Calculated properties

loss of one Br atom from adsorbed SiBrI2 to the surface, forming SiI2* and Br*, on Si-terminated TiSi2 (C54) (111) by harmonic transition-state theory on RPBE//rev-vdW-DF2 → log10(kf/s⁻¹) at 200 °C 11.4, log10(kf/s⁻¹) at 300 °C 11.6, log10(kf/s⁻¹) at 400 °C 11.7, log10 of the reverse rate constant in s⁻¹ at 300 °C, per site at unit coverages 10.5
MoSi2-type Hf2Cu (I4/mmm, tetragonal), r2SCAN-relaxed structure by DFT-r2SCAN → product of bulk resistivity and electron mean free path for current along a, with constant mean free path 15.9 ×10⁻¹⁶ Ω m², ρ₀λ product along c (constant mean free path approximation) 26.2 ×10⁻¹⁶ Ω m², ρ×λ figure of merit (constant mean free path, from the isotropic average of the conductivity tensor) 18.3 ×10⁻¹⁶ Ω m²
(2×2)-O/Ru(0001) (0.25 ML, hcp hollow), O atom (in CO; bonded to C) of reacted W(CO)6 (split into C5O5W (on Ru) and CO (on Ru)), 0.99 nm⁻² coverage by r2SCAN+rVV10 (remark: other products may be lower) → oxygen–carbon bond length 1.15 Å, vertical distance above the highest heavy atom of the adsorbate-free surface 1.8 Å
gas-phase reaction GeCl2(thf) → GeCl2 + THF, thf: tetrahydrofuran by a collision-limit estimate on PBE0-D3(BJ) (remark: not checked against measurements) → upper bound on log10(k∞/s⁻¹) at 200 °C 10.3, upper bound on log10(k∞/s⁻¹) at 300 °C 11.7, upper bound on log10(k∞/s⁻¹) at 400 °C 12.7